Computed values

Sr2YSbO6 (P21/c)
functional: HSE
enthalpy of formation: -2.75 eV per atom